Computed values

In$_{2}$BSb$_{3}$ [Imm2]
functional: PET-OMat-S (machine-learned potential)
mean atomic volume: 29.4 Å³/atom

Si$_{8}$Ge$_{7}$C [F$\bar{4}$3m], -1% biaxial strain in the (001) plane
functional: DFT (LDA)
mean atomic volume: 18.8 Å³/atom

ordered Mg$_{0.5}$Zn$_{0.5}$O [Pmn2$_{1}$], +3% uniaxial strain along [010]
functional: PET-OMat-S (machine-learned potential)
mean atomic volume: 13.0 Å³/atom

LaAlTa$_{2}$O$_{8}$ [C2], -1% biaxial strain in the (100) plane
functional: DFT-PBE
mean atomic volume: 13.3 Å³/atom

Pb$_{2}$ZrNbO$_{6}$ [P4/mmm]
functional: DFT-r2SCAN
mean atomic volume: 13.9 Å³/atom

Ge$_{4}$Si$_{3}$C$_{3}$ [R3m], at 3 GPa
functional: DFT-PBEsol
mean atomic volume: 15.3 Å³/atom

AgAlSeS [I2$_{1}$2$_{1}$2$_{1}$], -2% biaxial strain in the (001) plane
functional: DFT-PBEsol
mean atomic volume: 22.0 Å³/atom

half-Heusler TaFeSb, -0.5% biaxial strain in the (001) plane
functional: DFT-PBEsol
mean atomic volume: 16.9 Å³/atom